Simulation summary

Formula	Space group	Case	Functional	Result
CaCuP	P63/mmc	-	r2SCAN meta-GGA	linear thermal expansion coefficient αa at 300 K 11.7 ×10⁻⁶ K⁻¹; αb (300 K) 11.7 ×10⁻⁶ K⁻¹; linear thermal expansion coefficient along the c axis at 300 K 16.4 ×10⁻⁶ K⁻¹
BiBO3	P21/c	-	r2SCAN meta-GGA	highest polar LO phonon frequency 1355 cm^-1
barium aluminum tantalate	#225	-	r2SCAN meta-GGA	maximum phonon frequency 782 cm^-1; first moment of the normalized phonon density of states 334 cm^-1; first-moment Debye temperature 641 K; largest gap in the phonon spectrum 83 cm^-1; vibrational zero-point energy 62.1 meV atom⁻¹; cv at 298 K 0.340 J g⁻¹ K⁻¹
SrAuScSe3	P21/m	holes	HSE06 + spin-orbit coupling	maximum PF/τ at 300 K 5.3 ×10¹⁰ W/(m K² s); maximum PF/τ at 600 K 12 ×10¹⁰ W/(m K² s); maximum PF/τ at 900 K 17 ×10¹⁰ W/(m K² s)